First-principles data

According to GGA-PBEsol, Fr₄Na₄Te₃Se (I4mm, no. 107) (+2% uniaxial strain along [110]) has a total energy per atom referenced to zero strain of 1.107 meV per atom and a tension-positive uniaxial stress of 0.458 GPa.

According to LDA, Ga₂AlNP₂ (Imm2, no. 44) (-3% biaxial strain in the (001) plane, other dimensions held) has a total energy per atom referenced to zero strain of 26.57 meV per atom and a mean in-plane stress σ∥ (positive = tensile) of -9.179 GPa.